Calculated properties

ωB97M-V/SMD//B3LYP-D4 run on the intermediate in the aqueous cleavage of the Si-O bond of Si(OH)3-OSi(OH)3 (a cluster model of SiO2) by H3PO4 with H3O⁺, 3 further explicit waters, etchant at 1 mol/L, its parts already together, associative path; at this point: adduct finished: Si-O WBO (bond to leaving group) = 0.67, net atomic charge of the silicon centre from intrinsic atomic orbitals = 1.90 e, IAO atomic charge on the departing O atom = -1.02 e